| Compound | Symmetry | Case | Method | net magnetic moment μ [μB per atom] |
|---|---|---|---|---|
| TlNiO3 (thallium nickelate) | Pnma | - | PBE+U | 0.20 |
| Fe2Pt2Co3 | I4/mmm | +3% biaxial strain in the (100) plane | DFT-PBE | 1.64 |